Calculated properties

crystal & symmetry & case & measured & theory & remark & result \\
\hline
Rb2NaSbI6 & P4/mmm & - & - & DFT-PBEsol & - & atomic volume 44.7 Å^3/atom \\
ferric niobate (FeNbO4) & Cmcm & - & - & DFT-PBEsol & - & calculated density 4.604 g/cm3; average nearest-neighbor distance ⟨dNN⟩ 1.859 angstrom; lattice parameter a 5.790 angstrom; lattice constant b 8.639 angstrom; cell length c 6.136 angstrom; ⟨d⟩ from the Nb site to its 4 NNs 1.854 angstrom \\
TiMoS4 & P-6m2 & - & - & GFN1-xTB (tight binding) & doubtful: it relaxed to a cell whose proportions differ from the given one's by over 8% & minimum optical phonon frequency ω_min at the Γ point (imaginary modes negative) 17.55 cm^-1 \\
tetragonal La2CoO4 & I4/mmm & - & - & DFT-PBEsol & - & formation energy per atom -2.72 eV atom⁻¹ \\
In3V3N8 & P-6 & - & - & DFT-r2SCAN & - & atomic volume 14.9 Å^3/atom \\
tin(IV) oxide (SnO2) & - & 2D slab & - & DFT-r2SCAN & - & VBM depth below vacuum 8.72 eV \\
Rb2Cs2PCl & R-3m & - & - & PET-MAD-S 1.6 (machine-learned potential) & - & formation energy per atom -0.93 eV atom⁻¹ \\
Ni2NCl & P-4m2 & - & - & DFT-PBEsol & - & atomic volume 12.4 Å^3/atom \\
elemental iron (Fe) & I4/mmm & +0.8% equibiaxial strain in (001) & Fe (bct, I4/mmm): saturation moment per atom 2.2 μB (40 K, 0.8 nm film on MgO(001), Au capped, polarised neutron reflection) & DFT-r2SCAN & - & net magnetic moment μ 0.00 Bohr magnetons per atom \\
yttrium orthotantalate (YTaO4) & P-4m2 & under an applied pressure of 4 GPa & YTaO4 (phase not stated) at ambient pressure: optical gap 5.0 eV (luminescence excitation spectrum) & GW (G0W0 from LDA) & doubtful: the step to a band edge, which was taken from another method's bands, may not hold here & computed energy gap 3.96 eV \\
GeSi5 & I-4m2 & under biaxial strain of -1.5% in the (110) plane, other dimensions fixed & - & DFT-PBE & - & E(ε) − E(0) 6.143 meV atom⁻¹; average in-plane stress (σxx + σyy)/2 (tensile > 0) -3.186 GPa \\
zincblende tungsten monocarbide & - & - & - & DFT-PBEsol & - & DOS within ~0.2 eV of EF 0.478 states/eV per atom; avg. Fermi velocity vF 4.746 10⁵ m/s \\